A Zn atom (bonded to 4 O; 3.45 Å from the defect) at interstitial H (charge -1; as H on metal; nearest metals Ga at 1.6 Å, Zn at 1.8 Å, Ga at 3.1 Å, In at 3.2 Å and Ga at 3.3 Å) in amorphous oxide with a metal composition of In:Ga:Zn = 1:3:2 was studied in LAK on r2SCAN geometries (remark: such values missed their lab check; a learned potential made the glass; usually not the lowest form at this charge), where its ⁶⁷Zn C_Q equals -21.5 MHz.

Within PBEsol on HSE06 geometries, the point defect Os_{Ti} in rutile (TiO2) (charge +1, spin 3/2, about D2h symmetry, nucleus: Ti with 6 O at 1.91 to 2.01 Å, 3.6 Å from the atom with the most spin, mean of 4 alike) (remark: not checked against measurements) is found to have a CQ(⁴⁷Ti) of -15.4 MHz.

Within r2SCAN meta-GGA, an O atom (bonded to 2 Ga and 1 Zn; 2.73 Å from the defect) at interstitial H (charge -1; as a hydroxyl; nearest metals Ga at 2.3 Å, Zn at 2.6 Å, Ga at 2.6 Å, In at 2.8 Å and Zn at 2.9 Å) in amorphous oxide with a metal composition of In:Ga:Zn = 1:4:1 (remark: such values missed their lab check; a learned potential made the glass; metals trap two of the electrons, and in HSE06 such forms are almost never as stable as charge +1; includes a lasting rearrangement of the glass) is found to have a C_Q(¹⁷O) of 5.64 MHz and an asymmetry parameter of the nuclear quadrupole interaction of 0.83.

Within RPBE on rescaled r2SCAN geometries, a free-standing 0.56 nm diameter [110] nanowire of OsSi [Pm-3m] (8 atoms per repeat, as Os4Si4) is found to have a maximum magnetic moment per atomic site of 0.52 μ_B, a minimum local magnetic moment (negative if antiparallel to the largest) of 0.00 μ_B and a summed site magnetic moments Σm_i per 8-atom cell of 1.94 μ_B.

The Zn_{In}–Al_{In} pair in bixbyite In2O3 (charge 0, spin 1/2, on the In site with 6 O at a mean 2.18 Å and the In site with 6 O at a mean 2.19 Å, about C1 symmetry, nucleus: In with 6 O at 2.13 to 2.27 Å, 4.89 Å from the atom with the most spin) was studied in HSE06 hybrid DFT (remark: a lower, rearranged state exists; the sign means little, as η is near 1), where its e²Qq/h of ¹¹⁵In equals -96.7 MHz and its nuclear quadrupole coupling asymmetry η equals 1.

Within HSE06 hybrid DFT, the Li_{i}–N_{O} pair in ZnO (charge +1, spin 1/2, about Cs symmetry, nucleus: Zn with 3 O at 1.91 to 2.08 Å, 1 N at 1.96 Å and 1 Li at 2.38 Å, 1.96 Å from the atom with the most spin, mean of 2 alike) (remark: the isotropic part lacks core polarization) is found to have an a_iso(⁶⁷Zn) of -22.4 MHz and an axial component (A∥ − A_iso)/2 of the ⁶⁷Zn hyperfine tensor of -1.68 MHz.

W on Al's site in wurtzite AlN [P63mc] (charge +1, spin 1, about C3v symmetry, nucleus: N with 4 Al at 1.86 to 1.90 Å, 4.23 Å from the atom with the most spin, mean of 6 alike) was studied in PBEsol on HSE06 geometries, where its isotropic hyperfine parameter A_iso of ¹⁴N equals 0.66 MHz, its dipolar hyperfine coupling T of ¹⁴N (A∥ = A_iso + 2T) equals 0.11 MHz, its quadrupolar coupling constant CQ for nitrogen-14 equals -0.08 MHz and its atomic spin population (Voronoi partitioning) equals 0.003 electrons.

Within LAK on r2SCAN geometries, an O atom (bonded to 4 Zn; 2.91 Å from the defect) at an O vacancy holding one H (charge +1; as H on metal; the missing O was bonded to 2 In and 2 Zn; nearest metals Zn at 2.0 Å, In at 2.2 Å, Zn at 2.3 Å, In at 2.4 Å and In at 2.8 Å) in amorphous indium-zinc oxide (1:5 In:Zn) (remark: such values missed their lab check; a learned potential made the glass) is found to have a C_Q(¹⁷O) of 3.59 MHz.